{"formula": "InB3O6", "sg": "C2", "xc": "DFT-r2SCAN", "volume [Å³/atom]": 12}